{"compound": "InTaVO6", "space_group": "C2/c, No. 15", "method": "HSE06", "magnitude of the largest V magnetic moment within atomic spheres [μ_B]": 0.78}
{"compound": "LaV2Si2C", "space_group": "P4/mmm, No. 123", "method": "r2SCAN", "magnetic moment per atom [μ_B/atom]": 0.28}
{"compound": "Cu2MnCr3O8", "space_group": "R-3m", "method": "r2SCAN+U", "cell volume per atom [Å3/atom]": 10.3}
{"compound": "RuSbP", "space_group": "P21/c", "system": "121Sb Mössbauer spectrum", "method": "r2SCAN", "Sb Mössbauer isomer shift with respect to InSb [mm/s]": -1.00, "quadrupolar coupling constant at the Sb nucleus [mm/s]": -9.58, "Sb-site V_zz [×10²¹ V/m²]": 21.9, "asymmetry parameter η of the Sb EFG tensor": 0.81}
{"compound": "Ir4PtIn5", "space_group": "P4/mmm, No. 123", "method": "r2SCAN", "occupation n_5d per Pt atom": 9.1, "band center ε_5d − E_F of occupied Pt states [eV]": -3.60, "occupation n_5d per Ir atom": 8.2, "band center ε_5d − E_F of occupied Ir states [eV]": -2.58, "occupation n_5s per In atom": 0.9, "band center ε_5s − E_F of occupied In states [eV]": -7.24}
{"compound": "calcium hexafluoroplatinate", "space_group": "C2/m, No. 12", "method": "r2SCAN", "cohesive energy with SOC [eV/atom]": 4.16}
{"compound": "RbKAgP", "space_group": "P21/m, No. 11", "method": "r2SCAN+rVV10", "cell volume per atom [Å3/atom]": 28.9}
{"compound": "Y3NTe3", "space_group": "P21/c", "method": "r2SCAN+rVV10", "bulk modulus [GPa]": 55}
{"compound": "K2Fe2NpO6", "space_group": "Cm, No. 8", "method": "r2SCAN+U", "shortest Np–O distance [Å]": 2.06, "shortest Fe–O distance [Å]": 2.09, "shortest K–O distance [Å]": 2.65}
{"compound": "C10H8Br4Cu2S8", "space_group": "P21/c, No. 14", "method": "r2SCAN+rVV10", "occupation n_4p per Br atom": 5.6, "band center ε_4p − E_F of occupied Br states [eV]": -2.34}
{"compound": "KCdZnBr5", "space_group": "C2/c", "method": "r2SCAN+rVV10 shifted to the HSE06 gap", "direct absorption onset at α = 1 μm⁻¹ [eV]": 4.01, "theoretical absorption onset relative to the band gap [eV]": 0.14, "direct absorption onset at α = 10 μm⁻¹ [eV]": 4.59, "linear absorption coefficient (direct transitions, 589 nm) [per μm]": 0.00, "photovoltaic efficiency limit of a 0.5 μm film from direct optical transitions [%]": 0.0}
{"compound": "In6Bi", "space_group": "R-3, No. 148", "method": "r2SCAN", "cell volume per atom [Å3/atom]": 27.8}
{"compound": "Tl4Y3NpTe8", "space_group": "R-3m", "method": "r2SCAN+rVV10", "Np spin moment magnitude (with SOC) [μ_B]": 3.68}
{"compound": "L21 Ni2NbSn", "method": "r2SCAN", "imaginary part of the interband dielectric function at 3 eV": 33, "imaginary part of the interband dielectric function at 5 eV": 11}
{"compound": "Cu3Au13", "space_group": "Amm2, No. 38", "method": "r2SCAN", "plasma frequency [eV]": 7.13, "√⟨v_F²⟩ [×10⁵ m/s]": 11.0, "λ × ρ_0 [×10⁻¹⁶ Ω m²]": 11.1, "minimum plasma frequency [eV]": 7.11, "max. plasma freq. [eV]": 7.16, "ρλ product along the best axis [×10⁻¹⁶ Ω m²]": 11.0}
{"compound": "K4ICl3", "space_group": "Cmmm, No. 65", "method": "r2SCAN+rVV10 shifted to the HSE06 gap", "refractive index along the a axis at 589 nm": 1.63, "n_b(589 nm)": 1.62, "index of refraction along c at a wavelength of 589 nm": 1.63}
{"compound": "Ag2V2O7", "space_group": "C2/m, No. 12", "method": "r2SCAN", "remark": "With all its spins parallel, the crystal lies 29 meV per spin above this order in r2SCAN, which is far less than in the model. So its spins don't follow the model, and none of these values can be relied on", "avg. spin mag. moment per Ag (own + induced) [μ_B]": 0.59}
{"compound": "BaAgAuBi2", "space_group": "P21/m, No. 11", "method": "r2SCAN+rVV10", "occupation n_5p per Ba atom": 6.0, "band center ε_5p − E_F of occupied Ba states [eV]": -14.05, "occupation n_4d per Ag atom": 9.8, "band center ε_4d − E_F of occupied Ag states [eV]": -5.06, "occupation n_5d per Au atom": 9.7, "band center ε_5d − E_F of occupied Au states [eV]": -4.57}
{"compound": "Rh2ZnSn", "space_group": "P4/mmm", "method": "r2SCAN", "unscreened free-electron (Drude) plasma energy [eV]": 4.86, "smallest principal value of unscreened ħω_p [eV]": 4.23, "lowest plasmon frequency [eV]": 17.99, "fraction of incident sunlight absorbed by an opaque specimen [%]": 45, "visible light transmission (VLT) through a 10 nm film [%]": 30, "spectral width of the hyperbolic regime [eV]": 0.00}
{"compound": "La4V5Si4O22", "space_group": "P-1", "method": "r2SCAN+U", "shear modulus [GPa]": 77.7, "tensile modulus [GPa]": 201, "Poisson's ratio": 0.29, "crystal density [g/cm^3]": 5.08, "bulk modulus −V(∂P/∂V) [GPa]": 163, "universal elastic anisotropy index": 0.30}
{"compound": "Ba4Hg3In", "space_group": "I4/mmm", "method": "r2SCAN", "theoretical band-gap energy (incl. SOC) [eV]": 0.00}
{"compound": "Fr2CoF6", "space_group": "Fm-3m, No. 225", "method": "r2SCAN+U", "cell volume per atom [Å3/atom]": 21.0}
{"compound": "C10H4Br4N2", "space_group": "P-1, No. 2", "method": "r2SCAN+rVV10", "Bader partial charge averaged over C sites [e]": 0.23, "Bader partial charge averaged over H sites [e]": 0.10, "Bader partial charge averaged over N sites [e]": -1.29, "Bader partial charge averaged over Br sites [e]": -0.04}
{"compound": "Fr3H2Br", "space_group": "P-3m1, No. 164", "method": "r2SCAN+rVV10", "conduction-band effective mass parallel to the ab plane [m0]": 0.44, "electron mass parallel to the c-axis [m0]": 0.45}